{"formula": "niobium(V) oxide", "sg": "Pmmn, orthorhombic", "xc": "DFT (PBEsol)", "remark": "without LO-TO splitting", "top zone-centre optical mode [cm-1]": 968, "experimental value": "Nb2O5 (H, P2/m): highest zone-centre phonon = 995 cm⁻¹ (298 K)"}
{"formula": "Ag-In-Sn compound Ag₃In₂Sn", "sg": "P4/mmm, tetragonal", "xc": "MACE-MPA-0 (machine-learned potential)", "remark": "without LO-TO splitting", "top zone-centre optical mode [cm-1]": 103}
{"formula": "Al4Se3S", "sg": "P3m1", "xc": "PET-OMAD-S+D3(BJ) (machine-learned potential)", "remark": "without LO-TO splitting", "top zone-centre optical mode [cm-1]": 472}
{"formula": "HgZnSSe", "sg": "R3m, rhombohedral", "case": "(0001) biaxial strain, ε = +3%", "xc": "DFT-LDA", "remark": "without LO-TO splitting", "top zone-centre optical mode [cm-1]": 271}